Compound, Symmetry, Functional, Donor level depth E_C − E_D (hydrogenic model) [meV], Hydrogenic donor radius [angstrom], Static relative permittivity ε_r screening a point charge
brownmillerite Ba2In2O5, -, r²SCAN, 24.2, 20.8, 14.2
Ra3Pb6Te2Se7, P-31m, r²SCAN+rVV10, 0.8, 129.6, 73.8
In3AsSe3, Pmm2, r²SCAN+rVV10, 10.6, 54.9, 12.4
As4Se3S3, Cm, r²SCAN+rVV10, 2.1, 67.0, 59.4